Computed values

the reaction CH3OH* → CH3O* + H* on Ru(10-15) precovered with 1.8 PhEt per nm², 1.69 nm² cell, PhEt: ethylbenzene by harmonic transition-state theory on optB88-vdW//rev-vdW-DF2 (remark: the same calculation in rev-vdW-DF2 missed its lab check on clean surfaces' barriers; any barrier to entering the layer is left out) → log10 of the reaction probability per collision from the gas (300 °C, if the layer doesn't block it) -0.2